formula	symmetry	theory	result
Ta4Mn3Ru	Pmmm	DFT-r2SCAN	rigidity modulus 129 GPa; Young's modulus 331 GPa; Poisson's coefficient ν 0.29; density 14.1 g/cm³; bulk modulus under hydrostatic loading 260 GPa; universal elastic anisotropy (AU) 0.30
Pd4AgSb	C2/m	DFT-r2SCAN	ωp 5.37 eV; root-mean-square Fermi velocity 6.76 ×10⁵ m/s; figure of merit ρ0λ 12.2 ×10⁻¹⁶ Ω m²; minimum plasma frequency 4.43 eV; Drude plasma energy (maximum over directions) 5.96 eV; resistivity–mean free path product along the best axis 10.1 ×10⁻¹⁶ Ω m²
Na2MgCl4	Pbam	DFT-HSE06	calculated bandgap 6.40 eV
Li3CrO4 (lithium chromate(V))	P2_12_12_1	r2SCAN+U	average atomic basin volume of lithium from Bader analysis 3.1 Å^3; average atomic basin volume of chromium from Bader analysis 7.5 Å^3; average atomic basin volume of oxygen from Bader analysis 17.1 Å^3